Calculated properties

Q: What does DFT-r2SCAN give for tetragonal CaCuIrSi2 (I-4m2)?
A: The electric field gradient Vzz at Ca is -0.99 ×10²¹ V/m², the calcium electric field gradient (EFG) asymmetry parameter is 0.00, the magnitude of e²qQ/h at the Ca site is 0.973 MHz, the maximum calcium nuclear quadrupole resonance (NQR) frequency is 0.208 MHz, the electric field gradient Vzz at Cu is 2.41 ×10²¹ V/m² and the copper electric field gradient (EFG) asymmetry parameter is 0.00.

Task: estimate the DFT-r2SCAN result for tetragonal GaRh6V (P4/mmm).
Answer: electric field gradient Vzz at V -0.20 ×10²¹ V/m², vanadium electric field gradient (EFG) asymmetry parameter 0.00, magnitude of e²qQ/h at the V site 0.253 MHz, maximum vanadium nuclear quadrupole resonance (NQR) frequency 0.054 MHz, electric field gradient Vzz at Ga 0.98 ×10²¹ V/m² and gallium electric field gradient (EFG) asymmetry parameter 0.00